First-principles data

When zirconium nitride/InGaAs2(001) is calculated with r2SCAN with HSE06 band edges (remark: this method failed a lab check: a barrier's change between two contacts on one III–V crystal; this method failed a lab check: a barrier's change between two nitrides or other such compounds on Si or Ge), the electron barrier is -0.101 eV and the hole barrier is 0.620 eV. We ran r2SCAN+rVV10 with HSE06 band edges on HgCdTe2(100) [P-4m2] [zincblende (110)] covered by Pd20Te7(01-12) [R-3] (remark: this method failed a lab check: a barrier's change between two metals on one substrate) and found that its electron barrier is 0.0122 eV and its hole barrier is 0.420 eV. When the barium zirconate (110) [Pm-3m]/germanium(110) [Fd-3m] interface, lattice match 2 is calculated with r2SCAN+rVV10, the work of separation is 1.30 J/m², the shortest distance across is 1.89 Å and the interface dipole is -1.03 eV. When Sc0.6Ga0.4O1.5 on a 4H-SiC substrate is calculated with r2SCAN (remark: a learned potential made the glass), the insulator density is 4.08 g/cm³ and the insulator's optical permittivity is 3.76. When the molybdenum diselenide (0001) [P6_3/mmc]/barium orthostannate (001) [I4/mmm] interface is calculated with r2SCAN+rVV10 with HSE06 band edges, the valence offset (film less substrate) is 0.109 eV and the conduction offset (film less substrate) is -2.91 eV. When bilayer AgGaP2Se6 is calculated with r2SCAN+rVV10 (remark: this method failed a lab check: work of separation), the work of separation is 0.262 J/m². We ran HSE06 with r2SCAN's spin-orbit shift on YOI on InSe and found that its calculated lower sheet's gap is 2.39 eV and its calculated upper sheet's gap is 4.44 eV. We ran r2SCAN+rVV10 on rhodium(001) deposited on Pb-ended lead titanate (100) (remark: this method failed a lab check: a work of adhesion's change between two substrates) and found that its work of separation is 1.36 J/m², its work of adhesion (at most twice the metal's surface energy) is 1.36 J/m² and its contact angle is 124 degrees. When the tantalum diantimonide (10-1) [C2/m]/nickel(100) [Fm-3m] interface, lattice match 2 is calculated with r2SCAN+rVV10, the work of separation is 2.43 J/m², the shortest distance across is 2.36 Å and the contact potential is -0.225 eV. When Pm-3m BaZrO3(110) on Fm-3m Rb2Te(110) is calculated with r2SCAN+rVV10, the work of separation is 0.778 J/m², the shortest distance across is 2.88 Å and the interface dipole is 0.627 eV. We ran r2SCAN+rVV10 on the ScAl3C3(0001) [P6_3/mmc]/CaZn2P2(0001) [P-3m1] interface and found that its work of separation is 1.75 J/m², its shortest distance across is 2.19 Å and its interface dipole is -2.24 eV. When Cmcm YGe(010) on P6/mmm YSi2(10-11) is calculated with r2SCAN+rVV10, the work of separation is 1.73 J/m², the shortest distance across is 2.50 Å and the contact potential is -1.45 eV. When the thallium(0001)–lead iodide monolayer interface is calculated with r2SCAN+rVV10 with HSE06 band edges (remark: this method failed a lab check: a barrier's change between two contacts, against spectra), the hole barrier is 3.01 eV. We ran r2SCAN with HSE06 band edges on magnesium/indium arsenide (100) (remark: this method failed a lab check: a barrier's change between two contacts on one III–V crystal; this method failed a lab check: a barrier's change between two nitrides or other such compounds on Si or Ge) and found that its electron barrier is -0.723 eV and its hole barrier is 0.973 eV. We ran r2SCAN+rVV10 with HSE06 band edges on the lithium cobalt oxide (10-14) [R-3m]/silicon(110) [Fd-3m] interface, lattice match 2 and found that its valence offset (film less substrate) is -2.11 eV and its conduction offset (film less substrate) is 1.02 eV. When Mn2Fe3Ga3 (space group Cm, no. 8) is calculated with r2SCAN, the net moment is 0.00 μB/atom.